Calculated properties

Si(111), with one CH3 on each top Si atom, recoil ejection of Si(CH3) from the surface, kick along the outward normal to the group Si(CH3) as a whole, which has 3 Si-Si bonds to the surface and whose Si lies 2.30 Å below the highest atom, 1.15 nm² cell at 0 K, one trajectory after a recoil of 8.971 eV; r2SCAN molecular dynamics; kinetic energy of the Si(CH3) along the normal (at 8.43 fs): 8.00 eV; kinetic energy of the Si(CH3) along the normal (at 17.26 fs): 5.87 eV; kinetic energy of the Si(CH3) along the normal (at 29.26 fs): 3.29 eV; kinetic energy of the Si(CH3) along the normal (at 44.26 fs): 1.62 eV; kinetic energy of the Si(CH3) along the normal (at 65.26 fs): 0.94 eV; kinetic energy of the Si(CH3) along the normal (at 90.76 fs): 0.72 eV